DFT results

| formula | symmetry | case | theory | calculated min. direct gap [eV] |
|---|---|---|---|---|
| ordered Cd$_{0.5}$Zn$_{0.5}$Te | I$\bar{4}$2d, No. 122 | (110) surface, 8.9 Å thick film | HSE06@PBE | 2.378 |
| Sc2GaN3 | Immm | (010) surface, 4.5 Å film | PBEsol | 1.375 |
| Mg1 Te3 Zn2 | P3m1, No. 156 | (11$\bar{2}$0) surface, 8.7 Å thick film | HSE06@PBE | 2.842 |
| Pb1 S1 Se1 Sn1 | R3m, No. 160 | (11$\bar{2}$0) surface, 8.4 Å thick film | LDA | 0.992 |